Compound & Space group & System & Theory & Result \\
\hline
monoclinic In$_{3}$AlN$_{4}$ (indium aluminum nitride) & Pm & -1.5% uniaxial strain parallel to [010] & DFT (PBE) & energy relative to the unstrained cell 1.937 meV/atom; uniaxial stress, positive in tension -2.693 GPa \\
zinc blende SiGe & - & (110) in-plane biaxial strain of +2.4% & PET-MAD-S 1.6 (machine-learned potential) & energy relative to the unstrained cell 13.09 meV/atom; mean in-plane stress, positive in tension 3.892 GPa \\
ZB InAs & - & +2% uniaxial strain parallel to [001] & DFT (PBEsol) & energy relative to the unstrained cell 1.624 meV/atom; uniaxial stress, positive in tension 0.967 GPa \\
monoclinic ZnSiO$_{3}$ & Cm & (001) biaxial strain, ε$_{∥}$ = +2%, ε$_{⊥}$ = 0 & rigid-ion Morse (force field) & energy relative to the unstrained cell 9.044 meV/atom; mean in-plane stress, positive in tension 6.890 GPa \\
orthorhombic In$_{8}$P$_{7}$As & Fmm2 & (001) in-plane biaxial strain of +1% & PET-OMAD-S (machine-learned potential) & energy relative to the unstrained cell 1.390 meV/atom; mean in-plane stress, positive in tension 0.841 GPa \\
SnS$_{2}$ (tin sulfide) & - & 2D sheet, uniaxially strained by -0.8% along a shortest lattice vector & DFT (PBE) & energy relative to the unstrained cell 0.645 meV/atom; uniaxial stress, positive in tension -0.550 N/m \\
α-quartz SiO$_{2}$ & P3$_{1}$21 & (0001) in-plane biaxial strain of +1% & non-SCC DFTB (tight binding) & energy relative to the unstrained cell 0.567 meV/atom; mean in-plane stress, positive in tension 0.731 GPa \\
Ruddlesden–Popper Ca$_{3}$Mn$_{2}$O$_{7}$ & Cmc2$_{1}$ & -1.5% uniaxial strain parallel to [001] & PET-OMat-S (machine-learned potential) & energy relative to the unstrained cell 1.188 meV/atom; uniaxial stress, positive in tension -2.198 GPa \\